formula, space group, system, method, result, expt.
Pt₃GeBi₅, -, "thin (101̄0)-oriented layer, thickness t ≈ 11 Å (ordered-cell indices)", DFT (PBEsol), cell length a 5.874 Å; b 6.564 Å; mean nearest-neighbour (NN) spacing 2.618 Å; vertical distance between the top and bottom atoms 9.536 Å, -
ordered Mg₀.₂Hg₀.₄Zn₀.₄Se, I4̄m2, "Cd_Zn, substituted fraction x = 1/10", DFT (r2SCAN), cell length a 4.194 Å; c-axis length 29.84 Å; average distance from the dopant site to its 4 nearest neighbors 2.651 Å; volumetric strain based on volume per atom 0.942 %, -
SnSi4C3Ge2, P3m1, -, DFT (r2SCAN), cell length a 3.485 Å; c-axis length 14.68 Å, -
Mo₄AlS₈, I4̄m2, -, DFT (r2SCAN), cell length a 6.931 Å; c-axis length 9.749 Å; density ρ 4.731 g/cm³; mean nearest-neighbour (NN) spacing 2.305 Å; closest atom–atom distance 2.271 Å, -
Ba₂ZrRhO₆, Fm3̄m, "Sc_Zr, substituted fraction x = 1/4", DFT (r2SCAN), cell length a 8.176 Å; average distance from the dopant site to its 6 nearest neighbors 2.109 Å; volumetric strain based on volume per atom -0.446 %, -
Sr₃ScFe₂O₉, P3̄m1, "Ba_Sr (site 2 of 2), substituted fraction x = 1/9", DFT (r2SCAN), cell length a 5.502 Å; c-axis length 6.760 Å; average distance from the dopant site to its 12 nearest neighbors 2.803 Å; volumetric strain based on volume per atom 0.854 %, -
ordered NbAs₀.₅P₀.₅, Cm, "Hf_Nb (site 3 of 6), doped with 16.7% hafnium", DFT (r2SCAN), cell length a 12.21 Å; b 3.402 Å; c-axis length 10.28 Å; average distance from the dopant site to its 6 nearest neighbors 2.646 Å; volumetric strain based on volume per atom 2.004 %, -
Sn₄As₃S, Cmmm, -, DFT (r2SCAN), cell length a 8.122 Å; b 11.58 Å; c-axis length 4.055 Å, -
InBi, P4/nmm, -, DFT (PBEsol), cell length a 4.884 Å; c-axis length 4.908 Å, "a = 5.015 Å (tetragonal PbO (B10) type, X-ray diffraction)"
Mg3Ir2ZnSi2, P3m1, -, DFT (r2SCAN), cell length a 4.132 Å; c-axis length 8.671 Å, -
SrAu₂Cu, R3̄m, "Ag_Cu, substituted fraction x = 1/8", DFT (r2SCAN), cell length a 4.483 Å; c-axis length 15.79 Å; average distance from the dopant site to its 6 nearest neighbors 2.749 Å; volumetric strain based on volume per atom 1.003 %, -
K₂Li₂PbO₄, C2/m, -, DFT (r2SCAN), cell length a 12.14 Å; b 3.378 Å; c-axis length 6.301 Å, -